Task: estimate the PBEsol on HSE06 geometries result for a silicon–scandium defect pair (Si_Hf–Sc_Hf) in o-hafnia (space group No. 29) (charge 0, spin 1/2, about C1 symmetry, nucleus: O with 1 Si at 1.77 Å, 1 Sc at 2.57 Å and 1 Hf at 2.65 Å, with the most spin) (remark: a lower, rearranged state exists; the electron may be partly the host's own).
Answer: ¹⁷O isotropic hyperfine coupling constant -29.0 MHz, axial component of the ¹⁷O hyperfine tensor, (A∥ − A_iso)/2 -96.7 MHz, nuclear quadrupole coupling constant of ¹⁷O -8.88 MHz and N↑ − N↓ in the atom's Voronoi cell 0.634 electrons

Q: What does hybrid DFT (HSE06) give for a vacancy–hafnium defect pair (V_O–Hf_Al) in corundum (aluminum oxide) (charge 0, spin 1/2, about C1 symmetry, nucleus: O with 4 Al at 1.85 to 2.02 Å, 3.27 Å from the atom with the most spin)?
A: The ¹⁷O isotropic hyperfine coupling constant is -29.7 MHz, the axial component of the ¹⁷O hyperfine tensor, (A∥ − A_iso)/2 is -4.97 MHz, the nuclear quadrupole coupling constant of ¹⁷O is 2.29 MHz, the asymmetry parameter η is 0.53, the N↑ − N↓ in the atom's Voronoi cell is 0.043 electrons and the spin-up minus spin-down s occupation in the atom's PAW sphere is 0.003 electrons.

Task: estimate the DD-PBE0 on HSE06 geometries result for a hafnium–germanium defect pair (Hf_Zr–Ge_Zr) in monoclinic zirconium dioxide (space group No. 14) (charge -1, spin 1/2, about C1 symmetry, nucleus: O with 1 Ge at 1.84 Å and 2 Zr at 2.10 to 2.18 Å, 1.84 Å from the atom with the most spin) (remark: this charge is never the stable one).
Answer: ¹⁷O isotropic hyperfine coupling constant -62.8 MHz, axial component of the ¹⁷O hyperfine tensor, (A∥ − A_iso)/2 -13.1 MHz, nuclear quadrupole coupling constant of ¹⁷O -4.63 MHz and N↑ − N↓ in the atom's Voronoi cell 0.080 electrons

Q: What does PBEsol on HSE06 geometries give for Mg on Hf's site next to W on Hf's site in HfZrO4 (space group Pc) (polar orthorhombic phase, Hf and Zr in alternate (001) planes, charge -1, spin 1/2, about C1 symmetry, nucleus: O with 1 W at 1.95 Å, 1 Zr at 2.21 Å and 1 Hf at 2.24 Å, 1.95 Å from the atom with the most spin)?
A: The ¹⁷O isotropic hyperfine coupling constant is 2.09 MHz, the axial component of the ¹⁷O hyperfine tensor, (A∥ − A_iso)/2 is -8.37 MHz, the nuclear quadrupole coupling constant of ¹⁷O is 3.34 MHz and the N↑ − N↓ in the atom's Voronoi cell is 0.064 electrons.

Q: What does PBEsol on HSE06 geometries give for N on O's site next to N on O's site in MgO (space group Fm-3m) (charge +2, spin 1, about D2h symmetry, nucleus: O with 6 Mg at 1.91 to 2.17 Å, 3.17 Å from the atom with the most spin, mean of 4 alike)?
A: The ¹⁷O isotropic hyperfine coupling constant is -1.19 MHz, the axial component of the ¹⁷O hyperfine tensor, (A∥ − A_iso)/2 is -0.95 MHz, the nuclear quadrupole coupling constant of ¹⁷O is -0.60 MHz and the N↑ − N↓ in the atom's Voronoi cell is 0.010 electrons.

Q: What does hybrid DFT (HSE06) give for a fluorine–calcium defect pair (F_O–Ca_Ga) in β-gallium(III) oxide (charge +1, spin 1/2, on the O site with 3 Ga at a mean 1.91 Å and the Ga site with 6 O at a mean 2.00 Å, about C1 symmetry, nucleus: O with 3 Ga at 1.86 to 1.95 Å, 2.78 Å from the atom with the most spin)?
A: The ¹⁷O isotropic hyperfine coupling constant is -6.95 MHz, the axial component of the ¹⁷O hyperfine tensor, (A∥ − A_iso)/2 is -6.96 MHz, the nuclear quadrupole coupling constant of ¹⁷O is 6.71 MHz, the asymmetry parameter η is 0.16, the N↑ − N↓ in the atom's Voronoi cell is 0.037 electrons and the spin-up minus spin-down s occupation in the atom's PAW sphere is 0.001 electrons.

Q: What does r²SCAN on HSE06 geometries give for F on O's site next to Si on Hf's site in HfSiO4 (space group I41/amd) (charge 0, spin 1/2, about C1 symmetry, nucleus: O with 2 Si at 1.66 to 1.70 Å and 1 Hf at 2.30 Å, 1.7 Å from the atom with the most spin) (remark: in a test radical the isotropic part was over 25% off the all-electron value)?
A: The ¹⁷O isotropic hyperfine coupling constant is -55.8 MHz and the axial component of the ¹⁷O hyperfine tensor, (A∥ − A_iso)/2 is -7.13 MHz.

Q: What does r²SCAN on HSE06 geometries give for In on Sn's site next to In on Sn's site in rutile SnO2 (space group P42/mnm) (charge +1, spin 3/2, about C1 symmetry, nucleus: O with 1 Sn at 2.13 Å and 2 In at 2.22 to 2.29 Å, with the most spin) (remark: a lower, rearranged state exists; a state with opposed spins is lower; the ground state is unsure; in a test radical the isotropic part was over 25% off the all-electron value)?
A: The ¹⁷O isotropic hyperfine coupling constant is -33.2 MHz and the axial component of the ¹⁷O hyperfine tensor, (A∥ − A_iso)/2 is -40.9 MHz.